We ran DFT-PBE on ZnNiLa$_2$Sb$_4$ [P$\bar{4}$m2] (-0.8% biaxial strain in the (110) plane) and found that its density of states within about 0.2 eV of the Fermi level is 0.360 states/eV per atom, its energy relative to the unstrained cell is 1.074 meV/atom and its mean in-plane stress, positive in tension is -0.875 GPa.

We ran DFT-PBEsol on Rb2TaNbO6 [Pm] (on the lattice of K2TaNbO6) (remark: doubtful) and found that its hole mass (harmonic mean over directions) is 1.447 m_e.

We ran DFT-r2SCAN on Pb2HfTiO6 [P4/mmm] and found that its calculated smallest direct gap is 2.000 eV.

When hexagonal nickel monoselenide [P6$_3$/mmc] is calculated with DFT (LDA), the density of states within about 0.2 eV of the Fermi level is 0.651 states/eV per atom and the mean Fermi velocity is 4.090 10⁵ m/s.

When GeSi2N4 [P21/m] (-2% biaxial strain in the (001) plane) is calculated with DFT-PBEsol, the lattice constant a is 7.610 Å, the lattice constant b is 2.916 Å, the lattice constant c is 7.862 Å, the density is 4.015 g/cm³, the mean distance to the nearest neighbour is 1.744 Å and the shortest distance from Si to its first shell of neighbours is 1.726 Å.

We ran DFT-PBEsol on RuWO$_4$ [P$\bar{4}$2$_1$m] (+2% biaxial strain in the (001) plane) (remark: doubtful: the gap is so narrow that the bands may be crossed or inverted) and found that its calculated smallest direct gap is 0.078 eV.

We ran PET-OMAD-S (machine-learned potential) on In$_4$Au [C2/m] (+2% biaxial strain in the (100) plane) and found that its volume is 24.2 Å³ per atom.

We ran DFT-PBEsol on Sn$_2$CdZn$_3$O$_8$ [Pm] and found that its volume is 12.0 Å³ per atom.

We ran BLYP on MoNbS$_3$Se [P3m1] and found that its density of states within about 0.2 eV of the Fermi level is 0.463 states/eV per atom.

When ZnMgPI [P3m1] (+1.6% biaxial strain in the (0001) plane, other dimensions held) is calculated with DFT-HSE06, the calculated smallest direct gap is 1.667 eV.

When Ag5CuSn2 [Pm] (+2.4% biaxial strain in the (001) plane, other dimensions held) is calculated with DFT-r2SCAN, the density of states within about 0.2 eV of the Fermi level is 0.281 states/eV per atom, the energy relative to the unstrained cell is 12.17 meV/atom and the mean in-plane stress, positive in tension is 4.193 GPa.

When MgO (Fm-3m) is measured, the formation enthalpy is -601.7 kJ/mol (298.15 K, coarse-grained). We ran SevenNet-0+D3(BJ) (machine-learned potential) on zinc-blende magnesium monoxide and found that its formation energy is -2.71 eV per atom.